According to SOGGA, orthorhombic Ag2PO4 (#70) has a mean density of states in a window of roughly ±0.4 eV centred on E_F of 0.344 states/eV per atom.
At the OFR2 level, Fe substituting for Mo (FeMo) in hexagonal ZrWMo2S8 (#187) (on 1 of 6 sublattice sites) shows a mean density of states in a window of roughly ±0.4 eV centred on E_F of 0.247 states/eV per atom, a degree of spin polarisation around E_F of 28.48 %, a total spin magnetic moment of the cell of 1.936 Bohr magnetons and a largest local magnetic moment (spin contribution) of 1.315 Bohr magnetons.
At the HSE06 level, P substituting for C (PC) (site 1 of 2) in rhombohedral Ti5C4O (#166) (on 1 of 16 sublattice sites) shows a mean density of states in a window of roughly ±0.4 eV centred on E_F of 0.252 states/eV per atom.
According to r²SCAN+D3(BJ), Nb substituting for Ta (4-fold site) in Ta2W2S7Te (P1) (1 in 4) has a mean density of states in a window of roughly ±0.4 eV centred on E_F of 0.438 states/eV per atom.
At the r²SCAN+rVV10+SOC level, In substituting for W (InW) in monoclinic WB (#15) (on 1 of 14 sublattice sites) shows a mean density of states in a window of roughly ±0.4 eV centred on E_F of 0.354 states/eV per atom.
According to r²SCAN+D3(BJ), trigonal NbPtS4 (#164) has a mean density of states in a window of roughly ±0.4 eV centred on E_F of 0.304 states/eV per atom.
According to r²SCAN, monoclinic Cu2InSe2S (#9) has a mean density of states in a window of roughly ±0.4 eV centred on E_F of 0.483 states/eV per atom.
According to r²SCAN+D3(BJ), Ti8CN4 (R-3m) has a mean density of states in a window of roughly ±0.4 eV centred on E_F of 0.514 states/eV per atom.
According to vdW-DF-C09, a neutral Te-on-As antisite in Pd7ZnAs2Te2 (I4/mmm) (24-atom cell) has a mean density of states in a window of roughly ±0.4 eV centred on E_F of 0.410 states/eV per atom.
At the WC level, orthorhombic MgYCo2Cu2 (#44) shows a mean density of states in a window of roughly ±0.4 eV centred on E_F of 0.724 states/eV per atom, a degree of spin polarisation around E_F of -28.23 % and a largest local magnetic moment (spin contribution) of 1.010 Bohr magnetons.
At the r²SCAN+SOC level, Bi substituting for Sc (BiSc) in tetragonal Sc4ZrN4 (#87) (on 1 of 16 sublattice sites) shows a mean density of states in a window of roughly ±0.4 eV centred on E_F of 0.348 states/eV per atom.
At the PBEsol level, Pb substituting for Sb (PbSb) in hexagonal Ti7Nb3Ga3Sb3 (#189) (on 1 of 6 sublattice sites) shows a mean density of states in a window of roughly ±0.4 eV centred on E_F of 0.804 states/eV per atom.